DFT results

Task: estimate the r2SCAN on HSE06 geometries result for Al_La-V_O in hexagonal La2O3 (charge -1, spin 1/2, on the O site with 4 La at a mean 2.39 Å, about Cs symmetry, nucleus: La with 7 O at 2.33 to 2.73 Å, 3.85 Å from the atom with the most spin, mean of 2 alike) (remark: hardly checked against measurements for such a metal; the orbital term is left out, and may be large; the isotropic part lacks core polarization).
Answer: ¹³⁹La isotropic hyperfine coupling constant 15.2 MHz and anisotropic HF constant b of ¹³⁹La (defined by A∥ = a + 2b) -0.38 MHz

Task: estimate the r2SCAN on HSE06 geometries result for La_Zr-Y_Zr in baddeleyite (ZrO2) (charge -1, spin 1/2, about C1 symmetry, nucleus: La with 7 O at 2.26 to 2.45 Å, part of the defect, 2.31 Å from the atom with the most spin) (remark: this charge is never the stable one; the isotropic part lacks core polarization).
Answer: ¹³⁹La isotropic hyperfine coupling constant 176 MHz and anisotropic HF constant b of ¹³⁹La (defined by A∥ = a + 2b) 53.7 MHz

Q: What does r2SCAN on HSE06 geometries give for La_Hf-Y_Hf in hafnon (HfSiO4) (charge 0, spin 1, about C1 symmetry, nucleus: La with 8 O at 2.29 to 2.48 Å, part of the defect, 4.84 Å from the atom with the most spin) (remark: the defect's images may have set the spin's place; the isotropic part lacks core polarization)?
A: The ¹³⁹La isotropic hyperfine coupling constant is 28.5 MHz and the anisotropic HF constant b of ¹³⁹La (defined by A∥ = a + 2b) is 19.2 MHz.

Q: What does DD-PBE0 on HSE06 geometries give for La_Al-Mg_Al in α-Al2O3 (charge 0, spin 1/2, about C1 symmetry, nucleus: La with 10 O at 2.14 to 3.01 Å, part of the defect, 4.1 Å from the atom with the most spin) (remark: the isotropic part lacks core polarization)?
A: The ¹³⁹La isotropic hyperfine coupling constant is 75.1 MHz and the anisotropic HF constant b of ¹³⁹La (defined by A∥ = a + 2b) is 50.2 MHz.